1. the gas-phase dissociation Sn(OH)(dmamp)⁻ (rearranged) → Sn(OH)⁻ + dmamp, dmamp: 1-dimethylamino-2-methyl-2-propoxo: ωB97M-V//ωB97X-D3(BJ) (remark: not checked against measurements) dissociation energy D_0 3.43 eV
2. gas-phase dissociation P(NMe2)2⁺ → P(NMe2)⁺ + NMe2: ωB97M-V//ωB97X-D3(BJ) (remark: not checked against measurements) dissociation energy D_0 4.17 eV